Within rev-vdW-DF2, the band of the skeletal bend at C bonded to O and Ru (mixed with the skeletal bend at Ru bonded to two C and three O; the higher in wavenumber of 2 such; 2 modes per cell) at the reacting site after the step O-Ru(C5H5)(CO)2* + H2O → O-Ru(OH)(CO)2* + CpH (earlier: RuCpEt(CO)2 binds at O-H and loses Et as C2H6) on α-cristobalite SiO2(101) with 4.9 single silanols per nm² (1.6 nm² cell) (remark: such values missed their lab check in r2SCAN+rVV10; the product may have lower forms) is found to have a harmonic wavenumber (intensity-weighted mean) of 537 cm-1.